First-principles data

When cubic Bi₄Rh₃Th₃ (I4̄3d, no. 220) is calculated with DFT-PBE, the net moment is 0.00 μB/atom. When hexagonal Bi₅Tb₃Ti (P6₃/mcm, no. 193) is calculated with r2SCAN+rVV10 (remark: 4f moments left out), the net moment is 0.00 μB/atom.